{"compound": "OH-terminated α-cristobalite SiO₂(101) with 4.9 single Si-OH groups per nm²", "system": "band of the umbrella of CH3 bonded to N (one mode per cell) at the reacting site before the step O-Hf(NEtMe)(OH)2* + H2O → O-Hf(OH)3* + HNEtMe (earlier: Hf(NEtMe)4 binds at O-H and loses NEtMe as HNEtMe, then H2O replaces the grafted group's NEtMe with OH, releasing HNEtMe (twice)), cell area 1.6 nm²", "method": "PBEsol", "remark": "not checked against measurements; rough, from few k-points", "integrated IR absorption intensity per cell, summed over both in-plane polarisations [km/mol]": 1.3}